First-principles data

formula & space group & system & theory & result \\
\hline
Ta3VO10 & Amm2 & +1.5% biaxial strain in the (100) plane & DFT-PBE & distance from vanadium to the furthest atom in its first coordination sphere 1.991 Å; strain along the (100) plane normal -0.117 % \\
VNbO4 & Cmmm & -2.4% uniaxial strain along [100] & DFT-PBEsol & distance from vanadium to the furthest atom in its first coordination sphere 1.980 Å; mean lateral strain ε_lat 0.583 % \\
ScVGe4 & F222 & +1% biaxial strain in the (010) plane & DFT-PBE & distance from vanadium to the furthest atom in its first coordination sphere 2.959 Å; strain along the (010) plane normal -0.324 % \\
WMo2VS8 & Pmm2 & +3% biaxial strain in the (001) plane & PBE+D3(BJ) & distance from vanadium to the furthest atom in its first coordination sphere 2.360 Å; strain along the (001) plane normal -0.833 % \\